Computed values

formula & symmetry & system & functional & remark & result \\
\hline
β-Si3N4(0001) with 6.0 NH2 and 6.0 NH per nm² & - & reaction N-H* + SiMe3Cl → N-SiMe2Cl* + CH4 (first ligand exchange), 1.50 nm² cell & transition-state theory on ωB97M-V//r²SCAN+rVV10 & r2SCAN+rVV10 missed its lab check on barriers; a higher saddle may lie on the way & log10 k_ads→TS (k in s⁻¹) at 300 °C -9.1; log10 k_ads→TS (k in s⁻¹) at 400 °C -6.2 \\
gas-phase reaction cymene → cyclo[C(C(CH3)2)CHCHC(CH3)CHCH] + H & - & cymene: p-cymene & r²SCAN+rVV10//PBE0-D3(BJ) & not checked against measurements & reaction enthalpy at 298 K 332.5 kJ mol⁻¹ \\
rutile GeO2 & #136 & H_i–As_Ge complex, q = 0 & r2SCAN & such values missed their lab check & initial-state ΔEB(O 1s) w.r.t. perfect crystal (one atom at r = 2.6 Å from defect center, higher-valued of 2 site types at this r) 0.13 eV; Ge 2p binding energy shift relative to defect-free bulk in the initial-state approximation (single atom 2.7 Å from the defect centre) 0.17 eV; Ge 2p binding energy shift relative to defect-free bulk in the initial-state approximation (single atom 2.8 Å from the defect centre) 0.01 eV; initial-state ΔEB(O 1s), defective minus perfect crystal, for a single atom 2.8 Å from the defect centre (lower signed value of 2 site types there) -0.17 eV; initial-state ΔEB(O 1s) w.r.t. perfect crystal (one atom at r = 2.8 Å from defect center, higher-valued of 2 site types at this r) 0.21 eV; O 1s binding energy shift relative to defect-free bulk in the initial-state approximation (single atom 3.1 Å from the defect centre) 0.22 eV \\
Zr2Si & #140 & - & r2SCAN & not checked against measurements & ρ₀λ product along a (constant mean free path approximation) 28.6 ×10⁻¹⁶ Ω m²; ρ₀λ product along c (constant mean free path approximation) 11.7 ×10⁻¹⁶ Ω m²; orientation-averaged ρ₀λ figure of merit in the constant-mean-free-path approximation 19.3 ×10⁻¹⁶ Ω m² \\
free pair of neutral krypton and tellurium atoms & - & zero of energy at infinitely separated atoms, lowest electronic state obtained & scalar-relativistic CCSD(T) & not checked against measurements & interaction energy ΔE_int at 2.6 Å 1.177 eV; interaction energy ΔE_int at 2.8 Å 0.762 eV; interaction energy ΔE_int at 3 Å 0.395 eV; interaction energy ΔE_int at 3.25 Å 0.160 eV; interaction energy ΔE_int at 3.5 Å 0.053 eV; interaction energy ΔE_int at 3.75 Å 0.007 eV \\
cubic Dy2O3 & - & Ga_Dy center, substitutional site 8a, coordination number 6 with O ligands, mean bond length at the site 2.28 Å & DD-RSH-CAM & the carriers may be the host's own; a charge may not be stable; the host's gap may be too wide; 4f levels left out & (2+/0) charge transition level above the VBM 1.61 eV; (2+/0) charge transition level below the CBM 5.13 eV \\
dissociation of adsorbed CH3C(CH)NH2 into adsorbed CH3C(C)NH2 and H on Rh(111) & - & - & harmonic transition-state theory on r²SCAN+rVV10//rev-vdW-DF2 & the same calculation in rev-vdW-DF2 missed its lab check on barriers; the slab's lower magnetic state isn't used & log10(kf/s⁻¹) at 200 °C 10.0; log10(kf/s⁻¹) at 300 °C 10.6; log10(kf/s⁻¹) at 400 °C 11.0; log10 of the site-normalized backward rate constant in s⁻¹ at unit coverages, 300 °C 7.7 \\
the aqueous reaction HF + GeH(OH)(GeH3)2 → H2O + GeHF(GeH3)2 & - & undissociated molecules at 1 mol/L in pure water, no explicit solvent & ωB97M-V/C-PCM//B3LYP-D4 & checked against only a few measurements & ΔG at 25 °C -29.6 kJ mol⁻¹ \\
oxygen vacancy in an O-rich Mo(110)/m-HfO2(010)/Mo(110) stack (5.6 additional O per nm²) & - & 1.7 Å from the outermost electrode layer at interface 2, site with 2 Hf + 2 Mo nearest neighbours, areal density 9.4×10¹³ cm⁻² & HSE06 & one site in one model & defect-to-electrode electron transfer (Bader charge analysis) 0.91 \\
α-cristobalite SiO2(101) with 4.9 single silanols per nm² & - & N atom (in C4H11NSi; bonded to 2 C and Si; accepting an H bond from O) of the adsorbed product of the step O-SiMe2(NMe2)* + H → O-SiMe(NMe2)(CH2)* + H2 (earlier: SiMe2(NMe2)2 binds at O-H and loses NMe2 as HNMe2), coverage 0.61 per nm² & HSE06 ΔSCF on r²SCAN+rVV10 geometries & not checked against measurements; the product may have lower forms & ΔEb(N 1s) vs. N bound to 2 C and one Si in gaseous (CH3)2Si[N(CH3)2]2 0.91 eV \\
[11-2] symmetric tilt boundary Σ83 (735) in face-centred cubic copper & - & - & r2SCAN & not checked against measurements & separation work 2.69 J/m² \\
ZnInGaO4 & #160 & F_O center, ordered model, O site with 1 Ga and 3 Zn neighbors, q = +1, defect density 1e20 cm⁻³, without phonon-carrier scattering, isotropic average & HSE06 (partly with r²SCAN force constants) + T-matrix and Boltzmann transport & the same calculation in r2SCAN missed its lab check on dopants that give free carriers; the defect's scattering is probably a little low; the real, disordered material conducts heat much less well & lattice thermal conductivity at room temperature with a boundary scattering length of 20 nm 5.34 W/m-K; lattice thermal conductivity at room temperature with a boundary scattering length of 100 nm 9.18 W/m-K; lattice thermal conductivity at room temperature with a boundary scattering length of 1000 nm 15.3 W/m-K \\
hydroxylated monoclinic HfO2(-111), with 2.3 terminal OH and 2.3 bridging OH per nm² & - & C atom (in C3H9Si; bonded to 3 H and Si; one of 3 alike) of the adsorbed product of the step O-H* + SiMe3(NMe2) → O-SiMe3* + HNMe2, coverage 0.76 per nm² & r²SCAN ΔSCF on r²SCAN+rVV10 geometries & its lab check passed, but had no case like this; the product may have lower forms & binding energy Eb of the carbon 1s level with respect to the vacuum level of the surface without adsorbates (calibrated to one measured line) 289.30 eV \\
zircon-type HfSiO4 & - & Vac_O–F_O complex, ground-state structure at each charge state q & HSE06 & not checked against measurements & ΔEf (q = +1, EF = E_VBM) at a hydrostatic volume change ΔV/V0 = -1.5% -64 meV; ΔEf (q = +1, EF = E_VBM) at a hydrostatic volume change ΔV/V0 = +1.5% 52 meV; ΔE_form (-2% biaxial strain, (001) plane, q = +1, EF at VBM) -138 meV; ΔE_form (+2% biaxial strain, (001) plane, q = +1, EF at VBM) 46 meV; formation energy at -1% strain under [100] uniaxial stress relative to the unstrained crystal, charge state +1, energetically most favourable orientation, Fermi level at the valence band maximum -62 meV; formation energy at +1% strain under [100] uniaxial stress relative to the unstrained crystal, charge state +1, energetically most favourable orientation, Fermi level at the valence band maximum -16 meV \\
the gas-phase dissociative electron attachment e⁻ + ZrMe2 → ZrMe + CH3⁻ & - & - & B2GP-PLYP-D3(BJ)//ωB97X-D3(BJ) & not checked against measurements; a ground state's spin is unsure; spin-contaminated & thermodynamic energy threshold E_thr at 0 K 3.02 eV \\
amorphous indium zinc oxide with an atomic In:Zn ratio of 1:2 & - & Zn atom (bonded to 4 O; 3.79 Å from the defect) at interstitial H (charge -1; as H on metal; nearest metals Zn at 1.7 Å, Zn at 1.7 Å, Zn at 1.8 Å, Zn at 2.8 Å and In at 3.2 Å) & HSE06 on r²SCAN geometries & such values missed their lab check; a learned potential made the glass; it may ionize in a larger cell; usually not the lowest form at this charge; the sign means little, as η is near 1 & ⁶⁷Zn quadrupolar coupling constant C_Q 19.8 MHz \\
vapor-phase conversion of PtCl2(CO) into PtH(CH3)Cl2(CO) via CH4 oxidative addition & - & - & PBE0-D3(BJ)//ωB97X-D3(BJ) & the same calculation in ωB97M-V missed its lab check on activation energies & enthalpy of activation at 298 K (singlet pathway, from separated reactants) 47.7 kJ mol⁻¹ \\
reaction Mo(CH2CHCH2)Cp(CO)2* + H* → Mo(CH2CHCH2)(CO)2* + CpH* on Mo(321) & - & - & harmonic transition-state theory on optB88-vdW//rev-vdW-DF2 & the same calculation in rev-vdW-DF2 missed its lab check on barriers; the barrier may be far too high, as the path may not begin at the reactant's lowest pose; only an estimate, as no saddle converged & 200 °C forward rate constant per site at unit coverages, log10(k/s⁻¹) -16.4; 300 °C forward rate constant per site at unit coverages, log10(k/s⁻¹) -11.0; 400 °C forward rate constant per site at unit coverages, log10(k/s⁻¹) -7.2; log10 of the site-normalized backward rate constant in s⁻¹ at unit coverages, 300 °C -14.8 \\
gas-phase reaction CaBr2 → CaBr + Br & - & - & ωB97M(2)//PBE0-D3(BJ) & not checked against measurements & bond dissociation enthalpy at 298 K 415.2 kJ mol⁻¹ \\
Ru(0001), with a quarter layer of O in hcp hollows (2×2) & - & C atom (bonded to 3 H and Si; C-Si 1.86 Å; one of 4 alike) of intact adsorbed SiMe3(NHSiMe3), coverage 0.99 per nm² & r²SCAN+rVV10 & - & interatomic distance between bonded C and H atoms 1.09 Å; height relative to the topmost heavy atom of the surface before adsorption 3.2 Å \\
bare (110) face of NiAl & - & C atom (bonded to O and S, and to 2 Ni of the surface) of intact adsorbed COS, at a coverage of 1.08/nm² & RPBE ΔSCF on r²SCAN+rVV10 geometries & its lab check passed, but had no case like this; at best metastable, as a reacted form is lower & EB(C 1s) (EF = 0, calibrated to one experimental line) 285.45 eV \\
single ruthenium adatom on W(110) whose surface layer is a quarter Si & - & - & transition-state theory on r²SCAN+rVV10 & not checked against measurements; the added element's arrangement is assumed; the prefactor is assumed, and may be tenfold off & Γex per path for adatom exchange with a surface atom at 25 °C 610 s⁻¹; Γex per path for adatom exchange with a surface atom at 100 °C 54000 s⁻¹; Γex per path for adatom exchange with a surface atom at 250 °C 9.1e+06 s⁻¹; Γex per path for adatom exchange with a surface atom at 400 °C 1.6e+08 s⁻¹ \\
Y in place of Hf at the 180° domain wall on (010) in polar orthorhombic (Pca21) HfO2 & - & with the tetragonal pattern kept and the polar layers in register, charge -1, defect at (0, 0, 0) of the non-polar parent's cell, one defect per 53 Å² of wall, wall moving with oxygen staying in its cation tetrahedron & PBEsol on r²SCAN+rVV10 geometries & not checked against measurements & clean-wall barrier for an equal wall area 0.234 eV \\
SiH2F2 on the silicon-terminated PtSi(011) surface, Miller index referred to axes b < a < c & - & - & rev-vdW-DF2 & - & intramolecular F–Si bond length of the adsorbed species 1.60 Å; intramolecular Si–H bond length of the adsorbed species 1.48 Å \\